| Compound | Symmetry | System | lab value | Functional | Remark | Formation energy [eV] |
|---|---|---|---|---|---|---|
| Cd2SeTe | R3m | neutral Cd vacancy (VCd) (next to 1 Se and 3 Te), 28-atom cell, from the pure elements | - | SevenNet-l3i5 (machine-learned potential) | - | 1.69 |
| bcc elemental lithium | - | neutral single vacancy (VLi), 54-atom cell, from the pure elements | Li (bcc, Im-3m): vacancy formation energy = 0.48 eV | DFT (PBEsol) | - | 0.57 |
| Be10HfZr | P6/mmm | neutral Hf-on-Be antisite (site 2 of 3), 36-atom cell, from the pure elements | - | DFT (PBEsol) | doubtful: it includes the strain energy of another functional's geometry | 3.85 |
| ZnCdS2 | P-4m2 | neutral S self-interstitial (S_i), 32-atom cell, from the pure elements | - | DFT (r2SCAN) | - | 1.57 |
| magnesium monoxide | R-3m | neutral O self-interstitial (O_i), under -2.4% of biaxial strain in the (111) plane, 32-atom cell, Mg-rich | - | SevenNet-l3i5 (machine-learned potential) | - | 8.50 |
| GeSi5 | P3m1 | neutral Li interstitial defect (Li_i), 24-atom cell, Ge-rich | - | PET-OMat-S (machine-learned potential) | - | 0.25 |
| Sb2SSeTe | R3m | neutral Se-on-Sb antisite (SeSb) (6-fold site), 35-atom cell, from the pure elements | - | PET-OMat-S+D3(BJ) (machine-learned potential) | - | 1.34 |
| Ge5SiN8 | I-4 | neutral H interstitial defect (H_i), 28-atom cell, from the pure elements | - | PW91 | doubtful: it includes the strain energy of another functional's geometry | 2.16 |
| Li8TiO6 | P63cm | neutral O vacancy (next to 4 Li and 1 Ti), 30-atom cell, from the pure elements | - | DFT (PBE) | doubtful: it includes the strain energy of another functional's geometry | 6.26 |
| spinel cadmium indium oxide | Fd-3m | neutral H interstitial defect (H_i), 28-atom cell, from the pure elements | - | DFT (PBEsol) | doubtful | 0.49 |
| ZnFe5O8 | F-43m | neutral Fe vacancy (VFe) (4-fold site), 28-atom cell, from the pure elements | - | DFT (PBEsol) | doubtful | 1.91 |
| InGaO3 | R-3 | neutral In vacancy, 40-atom cell, from the pure elements | - | DFT (r2SCAN) | - | 8.69 |
| TaHf2C3 | P-3m1 | neutral Hf vacancy (VHf), 24-atom cell, from the pure elements | - | AM05 | doubtful: it includes the strain energy of another functional's geometry | 8.28 |
| AgCaAs | P31m | neutral As vacancy (VAs) (next to 6 Ag and 3 Ca), 27-atom cell, from the pure elements | - | LAK | doubtful: it includes the strain energy of another functional's geometry | 2.21 |
| ferroelectric orthorhombic hafnium(IV) oxide | - | neutral H interstitial defect (H_i), 24-atom cell, Hf-rich | - | DFT (PBEsol) | - | 2.74 |
| TiHfSr2O6 | I4/m | neutral Sr vacancy (VSr), 40-atom cell, from the pure elements | - | DFT (PBEsol) | - | 8.86 |
| InP | I-4m2 | neutral P interstitial, under -1.5% of biaxial strain in the (001) plane, 32-atom cell, P-rich | - | DFT (PBE) | - | 3.15 |
| ZrTiSe2Te2 | P2/m | neutral Zr-on-Ti antisite, under -0.8% of biaxial strain in the (001) plane (on the ordered crystal's own axes), 24-atom cell, from the pure elements | - | PBE+D3(BJ) | - | -0.54 |
| Al2GaInO6 | Cm | neutral O vacancy (VO) (next to 3 Al), 30-atom cell, from the pure elements | - | DFT (PBE) | doubtful: it includes the strain energy of another functional's geometry | 6.23 |
| niggliite (SnPt) | - | neutral Sn vacancy (VSn), 32-atom cell, Sn-rich | - | DFT (r2SCAN) | - | 2.39 |
| β-Ag2Te | P21/c | neutral Ag vacancy (10-fold site), 24-atom cell, Ag-rich | - | DFT (PBEsol) | - | 0.30 |
| RuCoPd2Si8 | P2/m | neutral Si vacancy (next to 2 Co, 1 Pd, 1 Ru and 6 Si), 24-atom cell, from the pure elements | - | PET-OMat-S (machine-learned potential) | doubtful: it relaxed to a cell whose proportions differ from the given one's by over 8% | 1.66 |
| AlGaPAs | Pmm2 | neutral As-on-P antisite (AsP), 32-atom cell, from the pure elements | - | DFT (PBEsol) | - | 0.23 |
| GeSi5C6 | P3m1 | neutral Cu interstitial defect (Cu_i), 48-atom cell, from the pure elements | - | DFT (PBEsol) | - | 5.30 |